Calculated properties

r2SCAN ΔSCF on r2SCAN+rVV10 geometries gives a surface Cu atom (bonded to 8 Cu, and to O of the adsorbate; 0.1 Å above the adsorbate-free surface's top heavy atom; one of 2 alike) beside intact adsorbed acetylacetone (enol) on bare (100)-oriented copper surface (adsorbed at a surface density of 0.99 × 10¹⁴ per cm²) (remark: its lab check passed, but had no case like this) a core-level Cu 2p3/2 binding energy (from the Fermi level, calibrated to one measured line) of 932.36 eV, a core-level Cu 2p3/2 binding-energy shift (relative to the substrate's own line) of -0.44 eV, an initial-state part of the Cu 2p3/2 shift (relative to the substrate's own line) of -0.58 eV and a final-state (screening) part of the Cu 2p3/2 shift (relative to the substrate's own line) of 0.14 eV.